{"compound": "Cu2LaSn2", "space_group": "P4/nmm, No. 129", "system": "uniaxially strained by +4.5% along [001]", "method": "r²SCAN", "mean ε_trans [%]": -1.451}
{"compound": "As2Ga3InSb2", "space_group": "P3m1, No. 156", "system": "+0.8% biaxial strain parallel to (0001)", "method": "PW91", "atomic volume [Å^3/atom]": 28.8}